DFT results

compound; symmetry; case; method; remark; defect formation energy [eV]
Sc3InHf2N6; Pm; neutral B interstitial, 24-atom cell, from the pure elements; DFT-HSE06; doubtful: it includes the strain energy of another functional's geometry; 4.61
CsPb2F5; I4/mmm; neutral Pb vacancy, 32-atom cell, from the pure elements; SevenNet-0 (machine-learned potential); -; 3.47
Sr2AgGe2; C2/m; neutral germanium self-interstitial (Ge_i), supercell size: 30 atoms, reference: pure elements; PET-OMAD-S (machine-learned potential); -; 0.95
RbScTe2; P63/mmc; neutral missing scandium atom (VSc), supercell size: 32 atoms, reference: pure elements; DFT-r2SCAN; -; 6.18
Al3PAs2; Pm; neutral missing arsenic atom (VAs) (site 3 of 4), supercell size: 48 atoms, reference: pure elements; MS1; doubtful: it includes the strain energy of another functional's geometry; 4.40
La8As4PSe3; R-3m; neutral As vacancy (site 2 of 2), 32-atom cell, from the pure elements; MACE-MPA-0 (machine-learned potential); -; 4.03
Ga3BN2As2; Cm; neutral arsenic self-interstitial (As_i), supercell size: 32 atoms, reference: pure elements; vdW-DF-cx; doubtful: it includes the strain energy of another functional's geometry; 3.58
Hg2Zn3Se5; Cm; neutral Se interstitial, 30-atom cell, from the pure elements; r2SCAN+SOC; doubtful: it includes the strain energy of another functional's geometry; 1.67
Ga8AsSb7; Amm2; neutral Ga interstitial, 32-atom cell, from the pure elements; DFT-r2SCAN; doubtful; 2.09
Sr3Ga3Al2; P21/m; neutral missing strontium atom (VSr) (15-fold site), supercell size: 32 atoms, reference: pure elements; DFT-HSE06; doubtful: it includes the strain energy of another functional's geometry; 2.12
RuIn2BiO8; Cmmm; neutral missing oxygen atom (VO) (next to 1 Bi, 1 In and 1 Ru), supercell size: 24 atoms, reference: pure elements; DFT-r2SCAN; doubtful: the cells may be in different spin or electronic states, so their differences needn't come from the stated change; 1.89
Y6UO12; R-3; neutral missing yttrium atom (VY), supercell size: 38 atoms, reference: pure elements; PET-OMat-S (machine-learned potential); -; 13.12
Y2CuZnAs2O2; P-4m2; neutral missing arsenic atom (VAs), supercell size: 32 atoms, reference: pure elements; r2SCAN-L; doubtful: it includes the strain energy of another functional's geometry; 1.40
TiSn3S5Se3; P1; neutral missing sulfur atom (VS) (site 2 of 5), supercell size: 24 atoms, reference: pure elements; HSE06+D3(BJ); doubtful: it includes the strain energy of another functional's geometry; 1.98
Sn2HgS3; I4/mmm; neutral tin-on-sulfur antisite (SnS) (next to 4 Hg and 2 Sn), supercell size: 30 atoms, reference: pure elements; DFT-r2SCAN; -; -0.11
Sn5Ge10Si; P3m1; neutral tin self-interstitial (Sn_i), supercell size: 48 atoms, reference: pure elements; DFT-HSE06; doubtful: it includes the strain energy of another functional's geometry; 2.52